DFT results

[PBEsol] layered LiTiS2 (No. 164): DOS near EF (about ±0.2 eV) = 0.486 states/eV per atom, average Fermi velocity = 3.906 10⁵ m/s
[LDA] Li2AgAl (No. 225), with the lattice vectors of Li2AgSn: DOS near EF (about ±0.2 eV) = 0.320 states/eV per atom, average Fermi velocity = 10.16 10⁵ m/s
[PBE] MoNi4 (I4/m), +1.5% biaxial strain in the (001) plane, other dimensions held: DOS near EF (about ±0.2 eV) = 1.089 states/eV per atom, E_strained − E_unstrained = 7.033 meV per atom, average in-plane stress (σxx + σyy)/2 (tensile > 0) = 6.569 GPa
[PBE] CaOsO2S (No. 123) (remark: doubtful): DOS near EF (about ±0.2 eV) = 0.422 states/eV per atom
[r²SCAN] Pt4Ni2Ge3 (Amm2): DOS near EF (about ±0.2 eV) = 0.278 states/eV per atom
[PBEsol] Hf2N (No. 136), (001) in-plane biaxial strain of +2%: DOS near EF (about ±0.2 eV) = 0.417 states/eV per atom, average in-plane stress (σxx + σyy)/2 (tensile > 0) = 8.119 GPa
[RPBE] LaTiO3 (No. 167): DOS near EF (about ±0.2 eV) = 0.457 states/eV per atom
[PBE] Li2MgMnPd4 (R-3m): DOS near EF (about ±0.2 eV) = 0.237 states/eV per atom, near-EF spin polarization = -5.21 %, maximum atom-resolved spin moment = 4.036 μB
[PBE+rVV10L] MnP-type NiSi (No. 62), P = 5 GPa: DOS near EF (about ±0.2 eV) = 0.244 states/eV per atom
[PBE] ordered Nb0.5Ta0.5C (No. 166): DOS near EF (about ±0.2 eV) = 0.345 states/eV per atom, average Fermi velocity = 7.355 10⁵ m/s
[LAK] MnAs (No. 194), with the lattice vectors of MnSb: DOS near EF (about ±0.2 eV) = 0.338 states/eV per atom, average Fermi velocity = 5.826 10⁵ m/s, near-EF spin polarization = 27.47 %, maximum atom-resolved spin moment = 4.085 μB; vs measured: unstrained MnAs (NiAs type, P63/mmc): ordered moment = 3.5 μB (powder, for Mn, 130 K, magnetic form factor extrapolated to zero scattering vector, neutron diffraction)
[WC] TaSiC2 (No. 156): DOS near EF (about ±0.2 eV) = 0.491 states/eV per atom, average Fermi velocity = 3.309 10⁵ m/s
[PBEsol] WC-type TaC (No. 187): DOS near EF (about ±0.2 eV) = 0.809 states/eV per atom, average Fermi velocity = 3.762 10⁵ m/s
[LDA] gamma′-Ni3Ga: DOS near EF (about ±0.2 eV) = 1.103 states/eV per atom, average Fermi velocity = 2.197 10⁵ m/s, near-EF spin polarization = -18.66 %, maximum atom-resolved spin moment = 0.177 μB
[PBE] ReMoS2Se2 (P-6m2): DOS near EF (about ±0.2 eV) = 0.462 states/eV per atom, near-EF spin polarization = 12.08 %, maximum atom-resolved spin moment = 0.360 μB
[TPSS] Ti2NbGe6 (No. 21), -3% (010) biaxial strain, out-of-plane dimension fixed: DOS near EF (about ±0.2 eV) = 0.319 states/eV per atom, E_strained − E_unstrained = 36.25 meV per atom, average in-plane stress (σxx + σyy)/2 (tensile > 0) = -12.85 GPa
[r²SCAN] Co3Pd (No. 44), uniaxial strain ∥ [100]: -1%: DOS near EF (about ±0.2 eV) = 0.797 states/eV per atom, average Fermi velocity = 3.681 10⁵ m/s, near-EF spin polarization = -69.23 %, maximum atom-resolved spin moment = 1.927 μB
[LDA] LaTaO2S2 (R-3m) (remark: doubtful): DOS near EF (about ±0.2 eV) = 0.055 states/eV per atom
[WC] BiFeO3 (No. 161) (remark: not the ground state): DOS near EF (about ±0.2 eV) = 0.606 states/eV per atom, near-EF spin polarization = -64.23 %, maximum atom-resolved spin moment = 2.731 μB; vs measured: ordered moment = 3.75 μB (R3c, for Fe)
[r²SCAN] LiTaNCl (No. 187): DOS near EF (about ±0.2 eV) = 0.500 states/eV per atom
[LDA] CaLi2 (No. 139): DOS near EF (about ±0.2 eV) = 0.811 states/eV per atom
[r²SCAN] body-centered cubic Pt: DOS near EF (about ±0.2 eV) = 0.913 states/eV per atom, average Fermi velocity = 7.275 10⁵ m/s
[RPBE] Ba2ZrTaO6 (P4/mmm), +2% uniaxial strain along [100]: DOS near EF (about ±0.2 eV) = 0.203 states/eV per atom
[r²SCAN] LiRuIn2 (No. 225), (110) in-plane biaxial strain of +4.5%: DOS near EF (about ±0.2 eV) = 0.498 states/eV per atom, average Fermi velocity = 6.410 10⁵ m/s